Simulation summary

tetragonal BaRuAuP (P4/nmm, tetragonal)
functional: r2SCAN
electrons per atom (filled shells, Ba 5p): 6.0
band centre from the Fermi level (filled shells, Ba 5p): -14.10 eV
electrons per atom (filled shells, Ru 4d): 7.6
band centre from the Fermi level (filled shells, Ru 4d): -2.90 eV
electrons per atom (filled shells, Au 5d): 9.8
band centre from the Fermi level (filled shells, Au 5d): -4.45 eV

Ti2CoRh (Fm-3m)
functional: r2SCAN
electrons per atom (filled shells, Ti 3d): 2.9
band centre from the Fermi level (filled shells, Ti 3d): -2.51 eV
electrons per atom (filled shells, Co 3d): 7.8
band centre from the Fermi level (filled shells, Co 3d): -2.66 eV
electrons per atom (filled shells, Rh 4d): 8.2
band centre from the Fermi level (filled shells, Rh 4d): -3.86 eV